When the (H_i–C_O) defect complex in m-HfO2 (on the O site with 4 Hf neighbours at a mean 2.20 Å, net spin 1 μB at charge -2 and 0 μB at charge -3) is calculated with DD-r2SCAN (remark: one charge is never the lowest (negative U); the pair isn't bound at some charges; such values missed their lab check), the emission FWHM at 0 K for electron capture in charge state -2 is 0.50 eV.